Calculated properties

Within PBEsol on HSE06 geometries, the C-Zr pair (C_{Al}–Zr_{Al}) in corundum (aluminium oxide) (charge +1, spin 1/2, about C3 symmetry, nucleus: Al with 6 O at 1.84 to 1.96 Å, 2.96 Å from the atom with the most spin, mean of 3 alike) (remark: this charge is never the stable one; the isotropic part lacks core polarization) is found to have an isotropic ²⁷Al hyperfine coupling a of 6.71 MHz and an axial ²⁷Al hyperfine coupling b (A∥ = a + 2b) of 0.93 MHz.